First-principles data

* adsorbate-free TiN(100) versus a-Si$_{3}$N$_{4}$ with coverages of 4.3 NH$_{2}$ nm⁻² and 4.3 NH nm⁻², initial uptake of bis(ethylcyclopentadienyl)ruthenium after the inhibitor hexanethiol (100 Pa; a full layer wherever it stays), precursor pressure of 10 Pa: transition-state theory on optB88-vdW//r²SCAN+rVV10 (no better than guessing on published processes) (remark: r2SCAN+rVV10 missed its lab check on sticking probabilities; first steps on ideal surfaces, not a film's selectivity; one patch of a glass that a learned potential made; the slab has a lower form; this approach missed its lab check on selectivity; uptake on Si3N4 is rough; uptake on TiN(100) may be too low) lg of the uptake rate on TiN(100) relative to that on Si$_{3}$N$_{4}$, at 150 °C -60.3, lg of the uptake rate on TiN(100) relative to that on Si$_{3}$N$_{4}$, at 250 °C -48.7